Calculated properties

Within dielectric-dependent PBE0, Ho0.6Al0.4O1.5 deposited on GaN (remark: a learned potential made the glass; 4f levels left out) is found to have a computed forbidden gap width of the dielectric of 6.14 eV.
Ta0.7La0.3O1.34N0.57 deposited on 4H-SiC was studied in dielectric-dependent PBE0 (remark: a learned potential made the glass), where its computed forbidden gap width of the dielectric equals 4.03 eV.
Within dielectric-dependent PBE0, SiZrO4 deposited on 4H-SiC (remark: a learned potential made the glass) is found to have a computed forbidden gap width of the dielectric of 7.31 eV.
Within dielectric-dependent PBE0, Hf0.8Ba0.2O1.1N0.47 deposited on GaN (remark: a learned potential made the glass) is found to have a computed forbidden gap width of the dielectric of 4.42 eV.
GexZr1−xO2 (x = 0.9) deposited on GaN was studied in dielectric-dependent PBE0 (remark: a learned potential made the glass), where its computed forbidden gap width of the dielectric equals 6.53 eV.
Within dielectric-dependent PBE0, Al0.6Sc0.4O1.5 deposited on GaN (remark: a learned potential made the glass) is found to have a computed forbidden gap width of the dielectric of 6.52 eV.
amorphous B0.5Hf0.5O1.27N0.32 on GaN was studied in dielectric-dependent PBE0 (remark: a learned potential made the glass), where its computed forbidden gap width of the dielectric equals 5.82 eV.
Within dielectric-dependent PBE0, Sr0.6Y0.4O1.2 deposited on 4H-SiC (remark: a learned potential made the glass) is found to have a computed forbidden gap width of the dielectric of 4.92 eV.
Sm0.7Zn0.3O1.35 deposited on 4H-SiC was studied in dielectric-dependent PBE0 (remark: a learned potential made the glass; 4f levels left out), where its computed forbidden gap width of the dielectric equals 4.78 eV.
ZrO1.45N0.36 deposited on 4H-SiC was studied in dielectric-dependent PBE0 (remark: a learned potential made the glass), where its computed forbidden gap width of the dielectric equals 4.14 eV.
Mg0.8Tb0.2O0.67N0.29 deposited on 4H-SiC was studied in dielectric-dependent PBE0 (remark: a learned potential made the glass; 4f levels left out), where its computed forbidden gap width of the dielectric equals 3.20 eV.
Ta0.6Zr0.4O2.3 deposited on 4H-SiC was studied in dielectric-dependent PBE0 (remark: a learned potential made the glass), where its computed forbidden gap width of the dielectric equals 5.49 eV.